Computed values

- GeBi$_2$Te$_4$ [R$\bar{3}$m, #166], (10$\bar{1}$0) plane strained biaxially by +2%, remaining dimensions unchanged: hybrid DFT (HSE06) calculated E$_g$ 1.1 eV [observed: unstrained GeBi2Te4 (R-3m): band gap = 0.18 eV]
- GePt2S4Se2 [P3m1], on the lattice of SnPt2S4Se2: hybrid DFT (HSE06) calculated E$_g$ 0.4 eV